At the LAK on r2SCAN geometries level, an In atom (bonded to 5 O; to 6 O without the defect; 3.97 Å from the defect) at an O vacancy holding one H (charge +1; as H on metal; the missing O was bonded to 1 In, 1 Ga and 2 Zn; nearest metals In at 2.0 Å, Zn at 2.1 Å, Zn at 2.3 Å, Ga at 2.5 Å and In at 3.6 Å) in a-InGaZnO (In:Ga:Zn = 3:2:1) (remark: such values missed their lab check, which had only other elements; a learned potential made the glass; includes a lasting rearrangement of the glass; the sign means little, as η is near 1) shows a nuclear quadrupole interaction constant C_Q(¹¹⁵In) of 97 MHz. At the r2SCAN level, an In atom (bonded to 6 O; 3.94 Å from the defect) at an O vacancy holding one H (charge +1; as H on metal; the missing O was bonded to 1 In and 2 Zn; nearest metals Zn at 1.8 Å, Zn at 1.9 Å, In at 2.0 Å, In at 3.2 Å and In at 3.7 Å) in amorphous In-Zn oxide (In:Zn = 5:1) (remark: such values missed their lab check, which had only other elements; a learned potential made the glass) shows a nuclear quadrupole interaction constant C_Q(¹¹⁵In) of 341 MHz and an asymmetry ηQ of the quadrupole coupling tensor of 0.89. At the LAK on r2SCAN geometries level, an In atom (bonded to 6 O; 3.74 Å from the defect) at interstitial H (charge -1; as H on metal; nearest metals Ga at 1.7 Å, In at 1.9 Å, Ga at 3.0 Å, In at 3.2 Å and In at 3.4 Å) in amorphous oxide of In and Ga in the atomic ratio 2:1 (remark: such values missed their lab check, which had only other elements; a learned potential made the glass; the structure isn't a minimum in HSE06; usually not the lowest form at this charge; the sign means little, as η is near 1) shows a nuclear quadrupole interaction constant C_Q(¹¹⁵In) of -225 MHz. According to r2SCAN, an In atom (bonded to 6 O; 2.96 Å from the defect) at interstitial H (charge -1; as a hydroxyl; nearest metals In at 2.5 Å, In at 2.5 Å, In at 2.8 Å, In at 3.0 Å and In at 3.3 Å) in amorphous oxide of In and Ga in the atomic ratio 3:1 (remark: such values missed their lab check, which had only other elements; a learned potential made the glass; it may ionize in a larger cell; metals trap two of the electrons, and in HSE06 such forms are almost never as stable as charge +1; includes a lasting rearrangement of the glass) has a nuclear quadrupole interaction constant C_Q(¹¹⁵In) of -113 MHz and an asymmetry ηQ of the quadrupole coupling tensor of 0.65. According to r2SCAN, an In atom (bonded to 5 O; to 6 O without the defect; 2.64 Å from the defect) at an O vacancy (charge 0; the missing O was bonded to 4 In; nearest metals In at 1.7 Å, In at 2.2 Å, In at 2.3 Å, In at 2.6 Å and In at 3.8 Å) in amorphous In2O3 (a-In2O3) (remark: such values missed their lab check, which had only other elements; a learned potential made the glass; it may ionize in a larger cell; includes a lasting rearrangement of the glass) has a nuclear quadrupole interaction constant C_Q(¹¹⁵In) of -327 MHz and an asymmetry ηQ of the quadrupole coupling tensor of 0.63. At the r2SCAN level, an In atom (bonded to 5 O; 2.26 Å from the defect) at an O vacancy holding one H (charge +1; as H on metal; the missing O was bonded to 4 In; nearest metals In at 2.1 Å, In at 2.2 Å, In at 2.3 Å, In at 2.8 Å and In at 3.8 Å) in a-InGaZnO (In:Ga:Zn = 4:1:1) (remark: such values missed their lab check, which had only other elements; a learned potential made the glass) shows a nuclear quadrupole interaction constant C_Q(¹¹⁵In) of 253 MHz and an asymmetry ηQ of the quadrupole coupling tensor of 0.47. According to r2SCAN, an In atom (bonded to 6 O; 2.52 Å from the defect) at interstitial H (charge -1; as a hydroxyl; nearest metals In at 2.3 Å, Zn at 2.5 Å, In at 2.5 Å, In at 2.7 Å and Zn at 3.0 Å) in a-InGaZnO (In:Ga:Zn = 5:1:3) (remark: such values missed their lab check, which had only other elements; a learned potential made the glass; metals trap two of the electrons, and in HSE06 such forms are almost never as stable as charge +1; includes a lasting rearrangement of the glass) has a nuclear quadrupole interaction constant C_Q(¹¹⁵In) of 194 MHz and an asymmetry ηQ of the quadrupole coupling tensor of 0.86. According to HSE06 on r2SCAN geometries, an In atom (bonded to 5 O at 2.07 to 2.23 Å) (the higher in coupling of 2 such) in amorphous In-Zn oxide (In:Zn = 2:1) (defect-free, quenched sample 5) (remark: such values missed their lab check, which had only other elements; a learned potential made the glass) has a nuclear quadrupole interaction constant C_Q(¹¹⁵In) of -217 MHz.